First-principles data

Q: What does SevenNet-0+D3(BJ) (machine-learned potential) give for YSc4GaN6 in Cm (remark: without LO-TO splitting)?
A: The highest phonon wavenumber at q = 0 (without LO–TO splitting) is 702 cm⁻¹.